DFT results

the reaction Rh(acac)(cod)* → Rh(cyclo[CH2CH2CHCHCH2CHCHCH])(acac)* + H* on Rh(111) precovered with 4.5 C2H5 per nm², 1.57 nm² cell, acac: acetylacetonate, cod: 1,5-cyclooctadiene by RPBE//rev-vdW-DF2 (remark: it binds differently on the clean surface) => TS energy shift, covered minus clean surface, gas-referenced 1.21 eV
reaction AlH3(N(CH3)3)* → AlH3* + N(CH3)3* on Al/Ni-terminated NiAl(110) precovered with 2.4 dmap per nm², 1.64 nm² cell, dmap: 1-dimethylamino-2-propoxide by rev-vdW-DF2 (remark: this method missed its lab check on clean surfaces' barriers; the layer has a lower arrangement that the search missed; the barrier may be far too high, as the path may not begin at the reactant's lowest pose; the clean surface's cell may differ in width; the clean surface's value is doubtful) => TS energy shift, covered minus clean surface, gas-referenced 0.27 eV
reaction Ru(Me-amd)2(CO)2* → Ru(CH3NC(CH3)NCH2)(Me-amd)(CO)2* + H* on Ru(10-15) precovered with 11.8 H per nm², 1.69 nm² cell, Me-amd: N,N'-dimethylacetamidinate by rev-vdW-DF2 (remark: this method missed its lab check on clean surfaces' barriers; it binds differently on the clean surface) => TS energy shift, covered minus clean surface, gas-referenced 1.62 eV
HCHO(ads) → HCO(ads) + H(ads) on acetylacetonate-covered Ir(111) (3.1 ligands/nm²), 1.61 nm² cell, acac: acetylacetonate by RPBE//rev-vdW-DF2 (remark: the layer has a lower arrangement that the search missed; the layer rearranges into a higher form than its reference, and a lower one may exist; the search may have missed a lower arrangement of the layer; the saddle is mainly another motion than the bond's breaking; the clean surface's cell may differ in width; the clean surface's value is doubtful) => TS energy shift, covered minus clean surface, gas-referenced 0.50 eV
surface step MoCl<sub>4</sub>* + H* → MoCl<sub>3</sub>* + HCl* on an Mo(321) slab carrying 10.8 preadsorbed H atoms per nm², slab area 1.11 × 10⁻¹⁴ cm² per cell by RPBE//rev-vdW-DF2 (remark: the layer rearranges into a higher form than its reference, and a lower one may exist; only an estimate, as no saddle converged; the clean surface's value is doubtful) => TS energy shift, covered minus clean surface, gas-referenced 0.94 eV
splitting of surface-bound Si<sub>3</sub>H<sub>8</sub> into adsorbed SiH<sub>3</sub>SiHSiH<sub>3</sub> and one hydrogen adatom on the silicon-terminated (10-12) face of TaSi<sub>2</sub> precovered with 7.9 bromine atoms per square nanometer, slab area 1.53 × 10⁻¹⁴ cm² per cell by RPBE//rev-vdW-DF2 (remark: the layer has a lower arrangement that the search missed; the surface itself rearranges; the layer rearranges into a higher form than its reference, and a lower one may exist; may include a further rebuilding of the surface; only an estimate, as no saddle converged; it binds differently on the clean surface) => TS energy shift, covered minus clean surface, gas-referenced 2.76 eV
the reaction SiH3CH3* → CH3* + SiH3* on Si-terminated NbSi2(10-12) precovered with 16.3 F per nm², 1.53 nm² cell by rev-vdW-DF2 (remark: this method missed its lab check on clean surfaces' barriers; the layer has a lower arrangement that the search missed; the surface itself rearranges; the layer rearranges into a higher form than its reference, and a lower one may exist; may include a further rebuilding of the surface; a lower path, on which other bonds change too, may exist; the clean surface was searched harder than the layer; it binds differently on the clean surface) => TS energy shift, covered minus clean surface, gas-referenced 3.92 eV
reaction Si3H8* + F* → SiH3SiH2SiH2* + HF* on Ru/Si-terminated CsCl-type RuSi(110) precovered with 12.3 F per nm², slab area 0.97 × 10⁻¹⁴ cm² per cell by rev-vdW-DF2 (remark: this method missed its lab check on clean surfaces' barriers; the layer has a lower arrangement that the search missed; the barrier may be too high, as the path starts above the reactants' lowest state; the surface itself rearranges; the layer rearranges into a lower form than its reference; may include a further rebuilding of the surface; the clean surface was searched harder than the layer) => TS energy shift, covered minus clean surface, gas-referenced 3.34 eV
the reaction Si2Cl6* → 2 SiCl3* on Ni/Si-terminated NiSi(111) precovered with 0.6 iPr-dad per nm², 1.54 nm² cell, iPr-dad: 1,4-diisopropyl-1,4-diazabutadiene by optB88-vdW//rev-vdW-DF2 (remark: the same calculation in rev-vdW-DF2 missed its lab check on clean surfaces' barriers; only an estimate, as no saddle converged; the clean surface's cell may differ in width; the clean surface's value is doubtful) => TS energy shift, covered minus clean surface, gas-referenced -0.51 eV